We ran r2SCAN on a (110) thin film of Co$_{2}$NiRu$_{2}$Si$_{10}$ (~9 Å thick, indexed on the ordered crystal's axes, outermost Co replaced by Ir) and found that its work function is 4.9 eV. When Ag$_{2}$Cu$_{2}$S$_{4}$Ti [I-42m] is calculated with WC, the theoretical widest gap near the Fermi level is 1.384 eV and the theoretical gap between filled and empty levels is 1.384 eV. We ran HSE06+D3(BJ) on a free-standing 2D crystal of Cl$_{7}$Nb$_{3}$Te [P-3m1] (2L) and found that its electron affinity is 4.1 eV. We ran LDA on S$_{2}$Se$_{7}$TeZn$_{10}$ [P1] (close dopant pair) (remark: doubtful: it includes the strain energy of another functional's geometry) and found that its interaction energy of the pair (negative for attraction) is -0.003 eV. When PtTa [Pmma] is calculated with AM05, the theoretical band gap is 0.0 eV. Experiment gives PtTa (phase not stated) a band gap of 0 eV (a metal, no gap). When the (11-20) face of BaIrO$_{6}$Sb [P312] (8.0 Å thick film) is calculated with r2SCAN, the surface energy is 1.0 J/m2. When the (0001) surface of Ca4Zn2Al [R-3m] (8.4 Å film) is calculated with HSE06, the theoretical band gap is 0.0 eV. We ran r2SCAN on Ba$_{3}$Nb$_{2}$O$_{9}$Sr [P-3m1] and found that its elastic constant C44 is 60.75 GPa, its Poisson's ratio (Hill average) is 0.261, its longitudinal speed of sound in a polycrystal is 5.430 km/s, its transverse speed of sound in a polycrystal is 3.090 km/s and its elastic Debye temperature is 408.5 K. We ran r2SCAN on a neutral Zr-on-S antisite (5-fold site) in Sc6ZrS8 [Fm-3m] (30-atom cell) and found that its mean outward shift of the defect site's first shell of neighbours is 0.060 Å and its largest shift of a host atom is 0.067 Å. When the (1 0 0) face of Cu$_{2}$GaNi$_{3}$ [Cmmm] (11.0 Å thick film) is calculated with HSE06 (remark: doubtful: it includes the strain energy of another functional's geometry), the surface energy is 1.8 J/m2. When the (11-20) face of B8 MgTe (10.5 Å thick film) is calculated with revTPSS, the electron affinity is 4.1 eV. We ran rMS-RPBEl on Sb on the Se site (next to 1 Ta and 2 W) in a sheet of S$_{2}$Se$_{2}$TaW (1 out of 12) (remark: doubtful) and found that its work function is 5.6 eV. We ran PET-OMAD-S+D3(BJ) (machine-learned potential) on Ir$_{8}$S$_{9}$Te$_{3}$ [P1] and found that its bulk modulus is 179 GPa. We ran optB88-vdW on Ge on the Si site (5-fold site) in NiSi$_{3}$Sr [I4mm] (1 out of 27) (remark: doubtful: it includes the strain energy of another functional's geometry) and found that its substitution energy is 0.0 eV. When a neutral Pt-on-As antisite in AsPt$_{5}$Tl [P4/mmm] (28 atoms per supercell) is calculated with PBEsol, the density of states within about 0.4 eV of the Fermi level is 0.546 states/eV per atom. We ran HSE06 on Al on the Ga site (site 4 of 4) in Ga$_{4}$In$_{3}$P$_{7}$ [R3m] (1 out of 12) and found that its theoretical widest gap near the Fermi level is 1.690 eV and its theoretical gap between filled and empty levels is 1.690 eV. When Ag$_{12}$Au$_{3}$In [Fmm2] is calculated with MACE-MPA-0 (machine-learned potential), the volume is 18 Å³/atom. We ran HSE06 on Ga on the Si site (site 8 of 8) in Hf$_{3}$Si$_{8}$Ti$_{3}$W$_{2}$ [Pm] (1 out of 16) (remark: doubtful: the cells may differ in a second way, such as a distortion that only some of them made, so their differences needn't come from the stated change) and found that its density of states within about 0.4 eV of the Fermi level is 0.343 states/eV per atom. When a (001) thin film of IrNiO$_{4}$ (film thickness ~10 Å, plane indexed on the ordered lattice) is calculated with PBEsol+DMFT, the theoretical band gap is 0.0 eV. When Hg on the Al site in AlZn$_{7}$ [Fm-3m] (1 out of 4) is calculated with HSE06, the substitution energy is 0.3 eV. We ran HSE06 on a neutral Sb vacancy (next to 2 S and 4 Te) in a sheet of Sb4STe5 (40-atom cell) and found that its work function is 4.3 eV. When CHf$_{5}$N$_{5}$Ti [Pm] is calculated with HSE06, the density of states within about 0.4 eV of the Fermi level is 0.259 states/eV per atom. When the (0 0 1) face of Al$_{2}$CoNi$_{2}$ [I4/mmm] (7.2 Å thick film) is calculated with r2SCAN, the work function is 4.7 eV. When a neutral vacancy on the H sublattice (site 1 of 3) in B$_{3}$CsH$_{8}$ [Cmcm] (72 atoms per supercell) is calculated with PBE0 (remark: doubtful), the theoretical widest gap near the Fermi level is 2.688 eV. We ran r2SCAN on GePbRb$_{2}$Se$_{4}$Sn [Cm] and found that its formation energy is -0.8 eV/atom. We ran MACE-MPA-0 (machine-learned potential) on CoCu [P4/nmm] and found that its elastic constant C44 is 96.26 GPa, its Poisson's ratio (Hill average) is 0.299, its longitudinal speed of sound in a polycrystal is 5.109 km/s, its transverse speed of sound in a polycrystal is 2.734 km/s and its elastic Debye temperature is 402.5 K. We ran HSE06 on a (100) film of Ru4Ni3 (about 8 Å thick ({221} on the underlying cubic axes), with Rh for the outermost Ru) and found that its theoretical band gap is 0.0 eV. We ran MACE-MPA-0 (machine-learned potential) on a neutral O interstitial in SnSi2Ge3 [Pm] (24-atom cell, from the pure elements) and found that its formation energy is -2.4 eV. When a neutral vacancy on the Al sublattice in AlHfO$_{6}$Sr$_{2}$ [Fm-3m] (40 atoms per supercell) is calculated with vdW-DF, the density of states within about 0.4 eV of the Fermi level is 0.641 states/eV per atom. We ran PBEsol on O$_{6}$Sc$_{3}$Y [Pmn2$_{1}$] and found that its shear modulus (Hill average) is 63.37 GPa, its Young's modulus (Hill average) is 166.5 GPa, its energy of mixing from Sc2O3 and Y2O3 in the Pnma structure is 54.41 meV/atom, its Poisson's ratio (Hill average) is 0.314, its longitudinal speed of sound in a polycrystal is 6.897 km/s and its transverse speed of sound in a polycrystal is 3.594 km/s. We ran PET-OMat-S (machine-learned potential) on Cu$_{2}$GeHgS$_{2}$Te$_{2}$ [Fmm2] and found that its shear modulus (Hill average) is 19.89 GPa, its Young's modulus (Hill average) is 52.88 GPa, its highest zone-centre vibration of the computed cell is 297.7 cm⁻¹, its energy of mixing from Cu2HgGeS4 and Cu2HgGeTe4 in the I-42m structure is 41.86 meV/atom, its Poisson's ratio (Hill average) is 0.329 and its longitudinal speed of sound in a polycrystal is 3.606 km/s. We ran r2SCAN on Ba$_{2}$CaSr [F-43m] and found that its density of states within about 0.4 eV of the Fermi level is 1.389 states/eV per atom.